DFT-r2SCAN gives B at the Σ19 (116)[1-10] symmetric tilt grain boundary in bcc W (most stable interstitial site, one solute atom per 0.62 nm²) (remark: this method missed its lab check) a ΔE_seg from a bulk W interstitial site (negative = attractive) of -4.09 eV.